DFT results

crystal & system & functional & remark & result \\
\hline
InGaZnO4 (amorphous, low density, 4.75 g/cm³) & O vacancy (charge +1; the missing O was bonded to 2 In and 1 Zn; nearest metals In at 2.1 Å, Zn at 2.4 Å, Zn at 2.8 Å, Zn at 3.7 Å and Ga at 4.0 Å) & HSE06 on r2SCAN geometries & not checked against measurements; a learned potential made the glass; this form is never the stable one in HSE06 & rms EPR linewidth ΔB_rms (whole pattern, In, Ga and H hyperfine structure) 738.4 mT; rms EPR linewidth ΔB_rms (whole pattern, In, Ga and H hyperfine structure, top-contributing nucleus left out) 4.8 mT; participation ratio (PR) of the spin density as a fraction of a roughly 170-atom cell 0.017 \\
non-crystalline Ga-Zn oxide of metal composition Ga:Zn = 5:1 & O vacancy holding one H (charge 0; as H on metal; the missing O was bonded to 3 Ga; nearest metals Ga at 1.8 Å, Ga at 1.9 Å, Ga at 2.5 Å, Ga at 3.0 Å and Zn at 3.0 Å) & r2SCAN & not checked against measurements; a learned potential made the glass; this form is never the stable one in HSE06 & rms EPR linewidth ΔB_rms (whole pattern, In, Ga and H hyperfine structure) 64.2 mT; rms EPR linewidth ΔB_rms (whole pattern, In, Ga and H hyperfine structure, top-contributing nucleus left out) 24.1 mT; participation ratio (PR) of the spin density as a fraction of a roughly 170-atom cell 0.042 \\
non-crystalline In-Zn oxide of metal composition In:Zn = 1:2 & O vacancy holding one H (charge 0; as H on metal; the missing O was bonded to 1 In and 3 Zn; nearest metals Zn at 2.0 Å, Zn at 2.3 Å, Zn at 2.3 Å, In at 2.4 Å and Zn at 2.7 Å) & HSE06 on r2SCAN geometries & not checked against measurements; a learned potential made the glass; it may ionize in a larger cell; this form is never the stable one in HSE06 & rms EPR linewidth ΔB_rms (whole pattern, In, Ga and H hyperfine structure) 6.7 mT; rms EPR linewidth ΔB_rms (whole pattern, In, Ga and H hyperfine structure, top-contributing nucleus left out) 5.0 mT; participation ratio (PR) of the spin density as a fraction of a roughly 160-atom cell 0.046 \\
amorphous In-Ga-Zn oxide (In:Ga:Zn = 1:3:6) & O vacancy holding one H (charge 0; as H on metal; the missing O was bonded to 1 Ga and 3 Zn; nearest metals Zn at 1.5 Å, Ga at 2.0 Å, Zn at 2.5 Å, Ga at 3.1 Å and Zn at 3.1 Å) & HSE06 on r2SCAN geometries & not checked against measurements; a learned potential made the glass; this form is never the stable one in HSE06 & rms EPR linewidth ΔB_rms (whole pattern, In, Ga and H hyperfine structure) 93.1 mT; rms EPR linewidth ΔB_rms (whole pattern, In, Ga and H hyperfine structure, top-contributing nucleus left out) 14.5 mT; participation ratio (PR) of the spin density as a fraction of a roughly 150-atom cell 0.039 \\
non-crystalline In-Zn oxide of metal composition In:Zn = 5:1 & O vacancy holding one H (charge 0; as H on metal; the missing O was bonded to 3 In; nearest metals In at 2.1 Å, In at 2.1 Å, In at 2.2 Å, In at 3.1 Å and Zn at 3.5 Å) & LAK on r2SCAN geometries & not checked against measurements; a learned potential made the glass; the structure isn't a minimum in HSE06; it may ionize in a larger cell; this form is never the stable one in HSE06 & rms EPR linewidth ΔB_rms (whole pattern, In, Ga and H hyperfine structure) 308.0 mT; rms EPR linewidth ΔB_rms (whole pattern, In, Ga and H hyperfine structure, top-contributing nucleus left out) 72.6 mT; participation ratio (PR) of the spin density as a fraction of a roughly 170-atom cell 0.046 \\
non-crystalline In-Ga oxide of metal composition In:Ga = 2:1 & O vacancy holding one H (charge 0; with one electron trapped on metals) & r2SCAN & not checked against measurements; a learned potential made the glass; such forms are almost never the stable ones; most sites may ionize in a larger cell; some sites aren't minima in HSE06; some sites have a separate and much higher structure than the next lower charge's & standard deviation σ of the entire electron paramagnetic resonance spectrum due to indium, gallium and hydrogen hyperfine splittings, mean of 6 sites 373.7 mT; smallest overall electron spin resonance rms line width due to In, Ga and H hyperfine structure among 6 sites 93.2 mT; σ of the entire EPR pattern (In, Ga and H hfs), max of 6 sites 552.2 mT; spread in overall ESR rms width from combined In, Ga and H hfs (1σ over 6 sites) 162.9 mT \\